First-principles data

Compound  Symmetry  System  Functional  Remark  ²⁷Al isotropic hyperfine coupling constant [MHz]  Axial part b of the aluminum-27 hyperfine interaction (A∥ = A_iso + 2b) [MHz]
wurtzite aluminum nitride  -  hydrogen interstitial (Hᵢ), charge 0, spin 1/2, about C3v symmetry, nucleus: Al with 4 N at 1.89 Å, 3.8 Å from the atom with the most spin, mean of 3 alike  PBEsol on HSE06 geometries  this charge is never the stable one; the isotropic part lacks core polarization  4.49  0.65
α-Al2O3  R-3c  F on O's site, charge 0, spin 1/2, about C2 symmetry, nucleus: Al with 5 O at 1.82 to 2.02 Å, with the most spin, mean of 2 alike  HSE06  this charge is never the stable one; the isotropic part lacks core polarization  591  22.8